Calculated properties

* Bi2O6RuSc in P4/mmm, tetragonal: GGA-PBEsol magnetic moment 0.1 μB/atom
* vanadium(IV) oxide (VO2) in I4_1/amd, tetragonal: GGA-PBE magnetic moment 0.3 μB/atom
* CuN2RbV in P-4m2, tetragonal: GGA-PBE magnetic moment 0.2 μB/atom
* Fe6NiPd in P4/mmm, tetragonal: DFT-LDA magnetic moment 2.1 μB/atom
* CaFe2O6Sr in P4/mmm, tetragonal: GGA-PBEsol magnetic moment 0.7 μB/atom
* MgCdCu2O4 in Pm, +2.4% shear strain between [010] and [100]: GGA-PBEsol magnetic moment 0.1 μB/atom
* HoCoCd2Ga3 in P-4m2: GGA-PBE magnetic moment 0.5 μB/atom
* manganese monotelluride (MnTe) in P6_3/mmc, hexagonal: rSCAN magnetic moment 0.0 μB/atom
* Co4NbTi in F-43m, cubic: revPBE magnetic moment 0.2 μB/atom
* CoCuFePd in Pmmm, orthorhombic, +3% biaxial strain in the (001) plane, other dimensions held: GGA-PBEsol magnetic moment 1.3 μB/atom
* CoRh in R-3m, rhombohedral, -3% biaxial strain in the (0001) plane: GGA-PBE magnetic moment 1.1 μB/atom
* CoTi in Pm-3m, cubic, on the lattice of CoFe: GGA-PBEsol magnetic moment 0.0 μB/atom
* perovskite calcium manganese oxide in Pnma, orthorhombic: mBJ (remark: not the ground state) magnetic moment 0.6 μB/atom
* Cd3CoS4 in Amm2, orthorhombic: GGA-PBEsol magnetic moment 0.4 μB/atom
* Mg2MnB6 in C2/m: GGA-PBEsol magnetic moment 0.3 μB/atom
* VCrBr6, sheet: HSE magnetic moment 0.6 μB/atom
* Co3Cu3Pt2 in P4mm, tetragonal: AM05 magnetic moment 0.8 μB/atom
* EuKPd5Zn5 in Cmm2, orthorhombic: GGA-PBEsol magnetic moment 0.6 μB/atom
* CoMn2Ni in Pmmm, orthorhombic, +2.4% biaxial strain in the (010) plane, other dimensions held: GGA-PBE (remark: doubtful) magnetic moment 0.2 μB/atom
* MnTa2O6 in P42/mnm: PW91+U magnetic moment 0.6 μB/atom
* F6FeKNi in C2/c, monoclinic: PBE+U magnetic moment 0.0 μB/atom
* manganese diselenide (MnSe2) in Pa-3, cubic, spins alternating (001) planes: DFT-LDA magnetic moment 0.0 μB/atom [experiment: MnSe2 (P-3m1): saturation moment per atom = 1.3 μB (monolayer, film, approximate, MBE-grown on GaSe-seeded GaAs)]
* Ni2MnGa in Fm-3m: r²SCAN magnetic moment 1.2 μB/atom [experiment: saturation moment per atom = 1.04 μB (L21, spontaneous magnetisation at 4.2 or 5 K)]
* MnO in P42/mmc: RPBE+U (remark: not the ground state) magnetic moment 2.5 μB/atom
* Co3PtNi3 in R3m, -2% uniaxial strain along [0001]: GGA-PBEsol magnetic moment 1.0 μB/atom
* CoTa2O6 in P42/mnm, spins ferromagnetic: PBEsol0 magnetic moment 0.3 μB/atom
* Cu3O4Sn in P2/m, monoclinic, at 1.5 GPa: GGA-PBEsol magnetic moment 0.1 μB/atom
* rhombohedral chromic bromide, -1.5% biaxial strain in the (0001) plane, other dimensions held: r2SCAN+rVV10 magnetic moment 0.8 μB/atom [experiment: unstrained CrBr3 (R-3): saturation moment per atom = 0.75 μB (extrapolated to 0 K)]
* MnPdSi in P-62m, hexagonal: GGA-PBE magnetic moment 0.9 μB/atom
* F12Mn3N in Im-3m, cubic: r²SCAN magnetic moment 0.8 μB/atom
* FeTa2Zr in P4/mmm, tetragonal: r2SCAN+rVV10 magnetic moment 0.2 μB/atom
* MoSe6TaV2 in R3, rhombohedral: MS2 (remark: doubtful) magnetic moment 0.3 μB/atom